Calculated properties

formula & symmetry & system & method & remark & strain energy [meV atom⁻¹] & uniaxial stress (+ tensile, − compressive) [GPa] \\
\hline
cubic GaGd$_{3}$O & No. 221 & uniaxially strained by -3.6% along [001] & MACE-MPA-0 (machine-learned potential) & not the ground state & 12.29 & -5.092 \\